We ran DFT (PBEsol) on La₂Si₂O₇ (No. 12) and found that its electron band mass is 0.61 mₑ.
When ordered Ba₀.₅Sr₀.₅Ge₂O₃ (No. 38) is calculated with optB88-vdW (remark: doubtful: it includes the strain energy of another functional's geometry), the formation enthalpy is -2.01 eV/atom.
When C₅H₁₁NO₂ (No. 14) (pressurized to 4 GPa) is calculated with MGGAC (remark: doubtful), the electron band mass is 3.68 mₑ.
We ran r2SCAN meta-GGA on Ce₂O₂Cl₅ (No. 65) (biaxially strained by -1.5% in the (010) plane) (remark: doubtful) and found that its density of states N(E) averaged over approximately EF ± 0.2 eV is 0.705 states/eV per atom.